Calculated properties

cubic ZrO2 [Fm-3m, no. 225] | SevenNet-0 (machine-learned potential) | ΔE relative to Pca21: 43.09 meV/atom